DFT results

InGaSSe [R3m], sheet, 2 layers; PBE+D3(BJ) (remark: doubtful); harmonic average of the effective mass of holes over crystal directions 2.917 m_0
GaBAl6N8 [Pm, #6]; DFT (PBEsol); harmonic average of the effective mass of holes over crystal directions 0.838 m_0; highest Γ-point phonon frequency of the simulation cell 953.2 1/cm
cesium hexachloroplumbate(IV) [I4/mmm, #139]; DFT (PBEsol) (remark: doubtful); harmonic average of the effective mass of holes over crystal directions 1.681 m_0
In4GaP5 [R3m, #160]; r2SCAN+D3(BJ)-ATM; harmonic average of the effective mass of holes over crystal directions 0.185 m_0
Mo2S2SeTe [Pm], sheet, 2 layers; PBE+D3(BJ); harmonic average of the effective mass of holes over crystal directions 2.094 m_0
γ-InSe [R3m], sheet, 2 layers; PBE+D3(BJ); harmonic average of the effective mass of holes over crystal directions 2.006 m_0
Pb3ZrHfSnO9 [Cm, #8]; DFT (PBE); harmonic average of the effective mass of holes over crystal directions 1.797 m_0
BaSrZrTiO6 [F-43m, #216]; PBEsol+U (remark: doubtful); harmonic average of the effective mass of holes over crystal directions 1.146 m_0